- α-cristobalite SiO2(101) with a single-silanol density of 4.9 nm⁻², band of the scissor of CH2 bonded to C and Zn (one mode per cell) at the reacting site after the step Hf-O-H* + ZnEt2 → Hf-O-ZnEt* + C2H6 (earlier: HfCl4 binds at O-H and loses Cl as HCl, then H2O replaces the grafted group's Cl with OH, releasing HCl (three times)), 1.6 nm² cell: rev-vdW-DF2 (remark: not checked against measurements; the product may have lower forms) infrared intensity (per cell, field normal to the surface) 0.6 km/mol